- LaPtPb2Si (space group I4mm, tetragonal), uniaxial strain ∥ [110]: +1.2%: r2SCAN length of lattice vector a 4.809 angstrom, lattice constant c 10.75 angstrom, calculated density 10.38 g/cc, mean nearest-neighbour distance 2.723 angstrom, minimum distance from Pb to its nearest neighbors 2.792 angstrom, maximum first-shell Pb–neighbour separation r_max 2.934 angstrom
- Sr2YScCu4Zn4 (space group C2/m): HISS volume per atom 21 Å³/atom